DFT results

| Crystal | Space group | System | Method | Remark | Result |
|---|---|---|---|---|---|
| O vacancy with added F near the amorphous HfO2/amorphous InGaZnO4 interface | - | 0.0 Å into the amorphous HfO2 from interface 1 | HISS | one site in one model; includes a wider rearrangement of the stack; not checked against measurements | fluorine binding energy (positive when bound, relative to the free atom) for a charge-conserving reaction at q = +1 6.19 eV |
| glassy InGaZnO4 | - | O atom (bonded to 2 In and 1 Ga; 2.83 Å from the defect) at an O vacancy holding one H (charge -1; as H on metal; the missing O was bonded to 3 In and 1 Zn; nearest metals Zn at 1.6 Å, In at 1.9 Å, In at 2.4 Å, In at 2.4 Å and Ga at 3.5 Å) | HSE06 on r2SCAN geometries | such values missed their lab check; a learned potential made the glass; metals trap two of the electrons, and in HSE06 such forms are almost never as stable as charge +1 | nuclear quadrupole coupling constant C_Q of ¹⁷O 5.74 MHz |
| GaAs | - | N_i, charge 0, spin 1/2, about C2v symmetry, nucleus: As with 4 Ga at 2.43 to 2.46 Å, 3.67 Å from the atom with the most spin, mean of 4 alike | PBEsol on HSE06 geometries | - | quadrupole coupling constant e²qQ/h of ⁷⁵As 13.5 MHz; net unpaired spin inside the atomic Voronoi polyhedron 0.025 electrons |
| α-quartz SiO2(0001) with 9.7 geminal silanols per nm² | - | C atom (in C12H33N4Zr; bonded to 3 H and N; one of 4 alike) of reacted Zr(NEtMe)4 (turned into C12H33N4Zr (with H from the slab, on O)), coverage 0.70 per nm² | r2SCAN on r2SCAN+rVV10 geometries | other products may be lower | Bader effective charge of carbon in the ground state 0.32 e; final-state partial charge on C from Bader analysis, including the charge of the core hole -0.74 e; change in adsorbate Bader electron population from the ground state to the core-hole state (overestimates electron transfer) 0.08; initial-state C 1s CLS range over like atoms (max − min) 0.88 eV |
| reaction Ru(EtCp)2* → Ru(cyclo[C(CHCH3)CHCHCHCH])(EtCp)* + H* on Al-terminated RuAl(100) | - | - | harmonic transition-state theory on rev-vdW-DF2 | this method missed its lab check on barriers; a bond is so stretched that an adsorbate may be little more than its pieces | log10 of the site-normalized backward rate constant in s⁻¹ at unit coverages, 300 °C -6.4 |
| Σ3 (110) twist grain boundary in diamond-cubic Si | - | - | r²SCAN | not checked against measurements | excess energy of the grain boundary per unit area 0.727 J m-2; excess volume per unit area 0.11 Å |
| HfF4(100) with one added HfF4 unit | - | reaction Hf(hfac)* + 3 F* → HfF3(hfac)(g) at the added Hf atom (originally bonded to 6 F), 1.52 nm² cell | ωB97M-V//r2SCAN+rVV10 | not checked against measurements | energy change on desorption of the etch product 2.71 eV |
| reaction Al(N(CH3)2)3Br* → Al(N(CH3)2)2Br* + N(CH3)2* on Al-terminated γ-TiAl(110) | - | - | optB88-vdW//rev-vdW-DF2 | this method puts whole depositions too far uphill | reaction energy E_rxn, non-interacting separate adsorbates -0.50 eV |
| (110)-oriented Mo with a (2×1) superstructure of O in threefold hollows (one O per two surface Mo atoms) | - | reaction aniline → NHPh* + H* (by N-H scission, on the surface's metal atoms), 1.12 nm² cell, gas at 10 Pa | transition-state theory on rev-vdW-DF2//r2SCAN+rVV10 | this method missed its lab check on sticking probabilities; assumes that the H is carried off | log10(r_net / s⁻¹) per site at 150 °C, competing reactions neglected 1.1; log10(r_net / s⁻¹) per site at 250 °C, competing reactions neglected 0.8; log10(r_net / s⁻¹) per site at 350 °C, competing reactions neglected 0.5; log10(r_net / s⁻¹) per site at 450 °C, competing reactions neglected 0.3 |
| one Al atom on free-standing monolayer 1T-PtS2 with two S vacancies, one in each face and as close as they can be | - | where it lands | r2SCAN+rVV10 | this method missed its lab check | out-of-plane distance from the center plane of the sheet 0.97 Å |
| β-Si3N4 | P6_3/m | Si_N-V_N complex, charge +1, spin 1/2, on the N site with 3 Si at a mean 1.73 Å and the N site with 3 Si at a mean 1.74 Å, about C1 symmetry, nucleus: Si with 1 N at 1.94 Å and 3 Si at 2.17 to 2.22 Å, part of the defect, 3.6 Å from the atom with the most spin | DD-PBE0 on HSE06 geometries | the isotropic part lacks core polarization | ²⁹Si a_iso 11.2 MHz; axial component b of the ²⁹Si hyperfine tensor (A∥ = a + 2b) 0.99 MHz |
| BH2 adsorbed on Ir(111) precovered with 13.6 F per nm² | - | 1.03 nm² cell | rev-vdW-DF2 | - | minimum bond length from adsorbed-species boron to surface iridium 2.12 Å; minimum bond length from adsorbed-species hydrogen to surface iridium 1.66 Å; r_max(B–H), adsorbate-internal bonds 1.52 Å |
| cubic In2O3 | - | Ge diffusing interstitially, path: the lowest for long-range travel, charge +4 | HSE06 | depends on the cell's size; not checked against measurements | Em 1.27 eV |
| single CH4 molecule on a suspended graphene membrane with a nanopore left by one missing six-membered ring and 6 nitrogen atoms replacing the rim carbons | - | - | r2SCAN+rVV10 | r2SCAN+rVV10 missed its lab check on the few such cases measured; the molecule can also react with the sheet | ΔETS for permeation (vs. free gas) 1.19 eV; physisorption energy (negative if bound) -0.187 eV; permeation barrier from the physisorbed state 1.38 eV |
| 3R-MoS2 | - | Ge_S, on the 3a site with 3 Mo neighbours at a mean 2.40 Å | HSE06 | not converged with the cell's size | trap level Et − Ev (0/1−) 0.13 eV; trap depth Ec − Et (0/1−) 1.21 eV |
| Ru(C6H6)(chd) adsorbed on Ru(0001) precovered with 1.3 C6H6 per nm² | - | 1.59 nm² cell, chd: 1,3-cyclohexadiene | rev-vdW-DF2 | - | minimum bond length from adsorbed-species carbon to surface ruthenium 2.28 Å; r_max(Ru–C), adsorbate-internal bonds 2.31 Å; r_max(C–C), adsorbate-internal bonds 1.54 Å |
| HfO2 | Pca2_1 | C_O-H_i complex, in its lowest form at each charge | HSE06 | not checked against measurements | variation in defect formation energy with Fermi level at the top of the valence band, charge state -1, isotropic volume change of -1.5% 155 meV; variation in defect formation energy with Fermi level at the top of the valence band, charge state -1, isotropic volume change of +1.5% -144 meV; strain-induced shift in formation energy under -2% in-plane biaxial strain on (001), q = -1, EF = E_VBM 199 meV; strain-induced shift in formation energy under +2% in-plane biaxial strain on (001), q = -1, EF = E_VBM -191 meV; change in defect formation energy at -1% strain under uniaxial stress along [100], charge state -1, Fermi level at the VBM 26 meV; change in defect formation energy at +1% strain under uniaxial stress along [100], charge state -1, Fermi level at the VBM -24 meV |
| gaseous Co(CO)(NO)(CNMe) | - | name: carbonyl(methyl isocyanide)(nitrosyl)cobalt | binary-encounter-Bethe (BEB) theory on Hartree-Fock orbitals with an ωB97M-V threshold | not checked against measurements; its ionization threshold is unsure; Hartree-Fock's electronic state may differ from DFT's; spin-contaminated | total electron-impact ionization cross section at 50 eV 11.6 Å²; total electron-impact ionization cross section at 70 eV 13.0 Å²; total electron-impact ionization cross section at 100 eV 13.5 Å²; total electron-impact ionization cross section at 200 eV 11.8 Å²; total electron-impact ionization cross section at 500 eV 7.56 Å²; total electron-impact ionization cross section at 1000 eV 4.77 Å² |
| gaseous PtBr3 | - | name: platinum tribromide | ωB97X-D3(BJ) | - | minimum Pt–Br distance between central atom and ligand 2.320 Å; maximum centre-to-ligand Pt–Br distance 2.340 Å; smallest ∠(Br–Pt–Br) 94 °; maximum Br-Pt-Br angle 171 ° |
| amorphous Al2O3 with 7.2 OH/nm² | - | MoOCl4 adsorbed on a full inhibitor layer of aniline (bound by aniline + OH* → C6H6N* + H2O; 4.5 per nm²), less one molecule per cell,, 1.11 nm² cell | transition-state theory on optB88-vdW//r2SCAN+rVV10 | not checked against measurements; one patch of a glass that a learned potential made; the slab has a lower form; with estimated vibrations | activation energy for molecular desorption from the Arrhenius equation at 400 °C 1.22 eV; log10 of the molecular desorption rate constant in s⁻¹ at 250 °C 5.7; log10 of the molecular desorption rate constant in s⁻¹ at 400 °C 8.3; log10 of the molecular desorption rate constant in s⁻¹ at 550 °C 10.0 |
| reaction Cu(dmap)2* → Cu(dmap)* + dmap* on Al-terminated θ-CuAl2(001) precovered with 3.8 CH3 per nm² | - | 1.83 nm² cell, dmap: 1-dimethylamino-2-propoxide | optB88-vdW//rev-vdW-DF2 | the same calculation in rev-vdW-DF2 missed its lab check on clean surfaces' barriers; the surface itself rearranges; the layer rearranges into a higher form than its reference, and a lower one may exist; the saddle has no imaginary mode on a rigid slab; the search may have missed a lower arrangement of the layer | barrier height from the adsorbed reactant to the transition state 0.01 eV |
| gaseous VCl3(NMe2)⁺ | - | cation of: trichloro(dimethylamido)vanadium | ωB97M-V//ωB97X-D3(BJ) | - | 2S+1 (ground state) 1 |
| AlCl3 adsorbate on θ-TaN(0001) with 100% NH occupancy of the next N layer sites | - | coverage 1.12 per nm², intact | r2SCAN+rVV10 | an idealized termination; a bond of the surface opens | Q_Bader(adsorbate), net 0.02 e; adsorbate-induced work function change 2.53 eV |
| gas-phase reaction TiCp2Me2 + HF → TiCp2MeF + CH4 | - | - | transition-state theory on CCSD(T)//PBE0-D3(BJ) | not checked against measurements; the barrier from the reactants' complex may be much higher | log10 of the pseudo-first-order rate coefficient (s⁻¹) at 200 °C under 100 Pa of the co-reactant -1.3; log10 of the pseudo-first-order rate coefficient (s⁻¹) at 300 °C under 100 Pa of the co-reactant -0.6; log10 of the pseudo-first-order rate coefficient (s⁻¹) at 400 °C under 100 Pa of the co-reactant -0.1 |